According to r2SCAN meta-GGA, a (001)-oriented surface of manganese iron copper germanide MnFeCuGe₂ (space group Pmma) (top layer a half-occupied layer of Cu, then Fe) has a direction-averaged surface stress (tensile positive) of -0.3 N/m.
According to r2SCAN meta-GGA, the (01-12) surface of InMo6S8 (space group R-3) (ending in S over half a plane of S and Mo) has a direction-averaged surface stress (tensile positive) of 0.1 N/m.